{"compound": "MnGa2S2O2", "space_group": "C2", "method": "mBJ", "remark": "not the ground state", "magnetic moment [Bohr magnetons per atom]": 0.7}
{"compound": "SrCaPt3Zn", "space_group": "R3m", "system": "uniaxial [1-100] strain of +0.75%", "method": "MACE-MPA-0 (machine-learned potential)", "cell volume per atom [Å3/atom]": 20}